SrCuZnH (space group P4/nmm) by DFT (r2SCAN) → D_calc 4.80 g/cm³, cohesive energy per atom 2.64 eV per atom, DOS at EF 0.345 per eV per atom
CsZn4As3 (space group P-43m) by DFT (r2SCAN) → D_calc 4.88 g/cm³, energy relative to competing phases 165 meV/atom, DOS at EF 0.16 per eV per atom
CaAuCd2 (space group Cmcm) by DFT (r2SCAN) → D_calc 8.26 g/cm³, energy relative to competing phases -11 meV/atom, cohesive energy per atom 2.44 eV per atom, DOS at EF 0.40 per eV per atom
LiSrH2I (space group Cmcm) by DFT (r2SCAN) → D_calc 3.52 g/cm³, energy relative to competing phases 47 meV/atom, cohesive energy per atom 2.82 eV per atom
NaN3 (space group Cm) by DFT (r2SCAN) → D_calc 1.92 g/cm³, energy relative to competing phases 29 meV/atom, cohesive energy per atom 3.96 eV per atom; vs expt.: NaN3 (hexagonal, R-3m): density 1.846 g/cm³ (293 K)
Cd2OF2 (space group I-42d) by r2SCAN+D4 → D_calc 6.27 g/cm³
YbPb (space group P4/mmm) by DFT (r2SCAN) → D_calc 11.15 g/cm³, energy relative to competing phases -18 meV/atom, cohesive energy per atom 3.06 eV per atom, DOS at EF 0.65 per eV per atom
Hg3SO4 (space group P2_1/m) by r2SCAN+rVV10 → D_calc 7.82 g/cm³, energy relative to competing phases 45 meV/atom, cohesive energy per atom 2.99 eV per atom
CaAl2Si2 (space group P-3m1) by DFT (r2SCAN) → D_calc 2.37 g/cm³, energy relative to competing phases -69 meV/atom, cohesive energy per atom 4.08 eV per atom, DOS at EF 0.09 per eV per atom
MoRuB3 (space group P6_3mc) by DFT (r2SCAN) → D_calc 7.79 g/cm³, energy relative to competing phases 136 meV/atom, cohesive energy per atom 6.38 eV per atom, DOS at EF 0.23 per eV per atom
LiPt (space group Pm-3m) by DFT (r2SCAN) → D_calc 13.43 g/cm³, cohesive energy per atom 4.14 eV per atom, DOS at EF 0.329 per eV per atom
Ba2AgO2Cl2 (space group I4/mmm) by DFT (r2SCAN) → D_calc 5.37 g/cm³, energy relative to competing phases -36 meV/atom, cohesive energy per atom 4.41 eV per atom, DOS at EF 0.10 per eV per atom
MoTe (space group P6_3/m) by r2SCAN+rVV10 → D_calc 6.83 g/cm³, energy relative to competing phases 14 meV/atom, cohesive energy per atom 4.49 eV per atom
ScNiAl2 (space group Cmcm) by DFT (r2SCAN) → D_calc 4.15 g/cm³, energy relative to competing phases -51 meV/atom, cohesive energy per atom 4.65 eV per atom, DOS at EF 0.40 per eV per atom
ZrAs2 (space group Pnma) by r2SCAN+rVV10 → D_calc 7.01 g/cm³, energy relative to competing phases -92 meV/atom, cohesive energy per atom 5.03 eV per atom, DOS at EF 0.12 per eV per atom
V2ReAl2Si4 (space group C222) by DFT (PBEsol) → D_calc 6.39 g/cm³, DOS at EF 0.49 per eV per atom